SiO2/Si(001) interface (model 3), Si dangling bond (backed by three Si, a centre of the Pb family) near the interface, 0.9 Å into the Si from interface 1, total charge 0, reaction: Si-F → bare Si + F in a nearby bond; r2SCAN + transition-state theory with a kT/h prefactor (remark: one path at one site in one model; more than one step, with one saddle converged; a lower spin state wasn't relaxed; not checked against measurements); common logarithm of the forward rate per second at 125 °C -23.2; common logarithm of the forward rate per second at 400 °C -8.2; log₁₀ k₋ (k₋ in s⁻¹) at 125 °C -1.4; log₁₀ k₋ (k₋ in s⁻¹) at 400 °C 4.7